DFT-r2SCAN run on non-crystalline InGaZnO4 formed by cooling at 270 kelvin per picosecond, O atom (bonded to 1 In, 1 Ga and 2 Zn; 3.23 Å from the defect) at interstitial H (charge +1; as a hydroxyl; nearest metals In at 2.4 Å, In at 2.6 Å, Zn at 2.8 Å, Zn at 2.8 Å and Ga at 2.8 Å) (remark: not checked against measurements; a learned potential made the glass; without the cell's charged background, about 0.2 eV higher per unit of positive charge; with the core hole its sign may differ) finished: initial-state chemical shift of the O 1s binding energy from its mean in the defect-free film = 0.70 eV, initial-state O 1s core-level binding energy shift relative to the same atom in the defect-free structure = 0.34 eV